Simulation summary

Pt$_{7}$In$_{3}$ in C2/m
functional: SevenNet-0 (machine-learned potential)
volume: 17.0 Å³/atom

Hf3Ru2Fe in P4/mmm, at 12 GPa
functional: SCAN+rVV10
density of states within about 0.2 eV of the Fermi level: 0.263 states/eV per atom
spin polarisation near the Fermi level: 24.83 %
largest spin moment on one atom: 0.797 μB

Ga2AlP3 in Cm, Cm order with 39% unlike pairs
functional: PBEsol+D3(BJ)
energy relative to the Cm order with 44% unlike pairs: -0.317 meV/atom

Au$_{4}$AgGa in Cmmm
functional: DFT (PBEsol)
density of states within about 0.2 eV of the Fermi level: 0.314 states/eV per atom
shear modulus (Hill average): 22.75 GPa
Young's modulus (Hill average): 64.92 GPa
Poisson's ratio (Hill average): 0.427
longitudinal speed of sound in a polycrystal: 3.340 km/s
transverse speed of sound in a polycrystal: 1.193 km/s

MoTlF$_{6}$ in Fm-3m
functional: LAK
remark: doubtful: it includes the strain energy of another functional's geometry
energy of formation: -2.63 eV/atom

UIr3 in Pm-3m
functional: DFT (LDA)
calculated band gap: 0.00 eV
experiment: band gap 0 eV (AuCu3 type, a metal, no gap)

ordered W$_{0.5}$Mo$_{0.5}$S$_{0.25}$Se$_{1.75}$ in P3m1, ε$_{biax}$ = +1% in the (0001) plane
functional: GFN1-xTB (tight binding)
remark: doubtful: it relaxed to a cell whose proportions differ from the given one's by over 8%
volume: 19.3 Å³/atom

ordered Sr$_{2}$Ta$_{0.5}$Nb$_{0.5}$NO$_{3}$ in Amm2
functional: DFT (r2SCAN)
onset of strong absorption (10 per μm): 3.421 eV
reflectance at 589 nm: 16.12 %
refractive index at 589 nm: 2.336
extinction coefficient at 589 nm: 0.098
refractive index at 193 nm: 1.954
extinction coefficient at 193 nm: 0.832

GeSi$_{8}$C$_{3}$ in P3m1
functional: hybrid DFT (HSE06)
calculated band gap: 0.00 eV

orthorhombic caesium lead bromide, -1.5% (010) biaxial strain, out-of-plane dimension fixed
functional: r²SCAN+rVV10
mean electron mass: 0.70 m_e

Cd$_{7}$BeS$_{6}$Se$_{2}$ in P3m1, +2% (11-20) biaxial strain, out-of-plane dimension fixed
functional: DFT (PBEsol)
mean electron mass: 0.11 m_e

ordered Si$_{2}$Se$_{2.5}$S$_{0.5}$ in C2/m
functional: DFT (r2SCAN)
density of states within about 0.2 eV of the Fermi level: 0.234 states/eV per atom

TiAl$_{7}$ in Fm-3m
functional: DFT (r2SCAN)
remark: doubtful
shear modulus (Hill average): 40.04 GPa
Young's modulus (Hill average): 106.2 GPa
elastic constant C44: 46.61 GPa
Poisson's ratio (Hill average): 0.326
longitudinal speed of sound in a polycrystal: 7.079 km/s
transverse speed of sound in a polycrystal: 3.596 km/s

AuZnI3 in C2/m
functional: r²SCAN+rVV10
remark: doubtful: the cell's symmetry or starting geometry may have kept it from a lower structure
volume: 35.5 Å³/atom

X2-scandium monosilicate, ε$_{biax}$ = +0.75% in the (001) plane
functional: DFT (r2SCAN)
longest distance from O to its first shell of neighbours: 2.351 Å
strain normal to the (001) plane: -0.936 %

ReTiSe4 in Cmmm
functional: DFT (r2SCAN)
energy of formation: -0.52 eV/atom

LiMnAu$_{4}$Zn$_{2}$ in P4/mmm
functional: DFT (r2SCAN)
remark: not the ground state
density: 13.03 g/cm³
mean distance to the nearest neighbour: 2.720 Å
lattice constant a: 4.495 Å
lattice constant c: 6.185 Å
mean distance from the Li site to its 8 nearest neighbours: 2.712 Å

Ge6Se5Te in C2/m, +3% uniaxial strain along [100]
functional: DFT (LDA)
remark: doubtful: the gap is so narrow that the bands may be crossed or inverted
calculated smallest direct gap: 0.056 eV

Pb4SSe2Te in F222, +3% biaxial strain in the (110) plane
functional: GFN1-xTB (tight binding)
volume: 27.4 Å³/atom

Ba$_{2}$Zn$_{7}$Tl in P-4m2
functional: optPBE-vdW
energy of formation: -0.24 eV/atom

BeAl$_{2}$P$_{2}$ in P6$_{3}$/mmc
functional: MACE-MPA-0 (machine-learned potential)
energy of formation: -0.08 eV/atom

LaTaO$_{4}$ (lanthanum orthotantalate) in Cmc2$_{1}$, +1.5% uniaxial deformation along [100]
functional: DFT (r2SCAN)
remark: doubtful
hole mass (harmonic mean over directions): 2.522 m_e

PdPt$_{4}$ in C2/m, pressurized to 8 GPa
functional: DFT (PBEsol)
density of states within about 0.2 eV of the Fermi level: 1.761 states/eV per atom

Cs$_{2}$MnCl$_{4}$ (dicesium manganese tetrachloride) in I4/mmm
functional: LMBJ
remark: not the ground state
calculated band gap: 3.23 eV